Simulation summary

Crystal; System; Functional; Remark; Fermi level, counted upwards from the conduction band minimum, at which the ion takes two electrons and parts into a neutral O vacancy and a distant ion (charge +1) [eV]
F_O in a-InGaZnO4; at an O site originally bonded to Ga at 1.93 Å, Zn at 1.95 Å, Ga at 1.97 Å; DD-PBE0; "a learned potential made the glass; not checked against measurements; one site in one model"; 0.45
F-doped amorphous Ga-Zn-O (one F_O, Ga:Zn = 1:1); at an O site originally bonded to Ga at 1.86 Å, Ga at 1.87 Å, Zn at 1.93 Å; HISS; "a learned potential made the glass; not checked against measurements; one site in one model"; -0.58
Cl-doped amorphous In-Ga-O (one Cl_O, In:Ga = 1:2); at an O site originally bonded to Ga at 1.87 Å, Ga at 1.88 Å, Ga at 2.04 Å; HISS; "a learned potential made the glass; not checked against measurements; one site in one model"; 0.26
O-site Cl dopant in amorphous InGaZnO (In/Ga/Zn = 1/3/6); at an O site originally bonded to Ga at 1.84 Å, Zn at 1.99 Å, Zn at 2.01 Å, Zn at 2.07 Å; DD-PBE0; "a learned potential made the glass; not checked against measurements; one site in one model"; -0.14
F-doped amorphous In-Ga-O (one F_O, In:Ga = 3:1); at an O site originally bonded to Ga at 1.93 Å, Ga at 1.93 Å, In at 2.13 Å; r2SCAN; "a learned potential made the glass; not checked against measurements; one site in one model"; 1.00
O-site F dopant in amorphous InGaZnO (In/Ga/Zn = 3/1/2); at an O site originally bonded to In at 2.09 Å, In at 2.10 Å, In at 2.15 Å; DD-PBE0; "a learned potential made the glass; not checked against measurements; one site in one model"; 0.45
O-site F dopant in amorphous InGaZnO (In/Ga/Zn = 1/4/1); at an O site originally bonded to Ga at 1.91 Å, Zn at 1.92 Å, In at 2.44 Å; HSE06; "a learned potential made the glass; not checked against measurements; one site in one model"; 0.40
O-site Cl dopant in amorphous InGaZnO (In/Ga/Zn = 1/3/2); at an O site originally bonded to Ga at 1.84 Å, Ga at 1.85 Å, Zn at 1.99 Å; DD-PBE0; "a learned potential made the glass; not checked against measurements; one site in one model"; -0.35
O-site F dopant in amorphous InGaZnO (In/Ga/Zn = 1/2/1); mean over sites; r2SCAN; "a learned potential made the glass; not checked against measurements; the sites that gave a value needn't be typical"; 0.70
F on O's site in amorphous In-Zn oxide (In:Zn = 1:2); at an O site originally bonded to Zn at 1.95 Å, Zn at 2.03 Å, In at 2.12 Å, In at 2.51 Å; HSE06; "a learned potential made the glass; not checked against measurements; one site in one model"; 0.63
F on O's site in amorphous Ga-Zn oxide (Ga:Zn = 1:2); mean over sites; r2SCAN; "a learned potential made the glass; not checked against measurements"; 0.46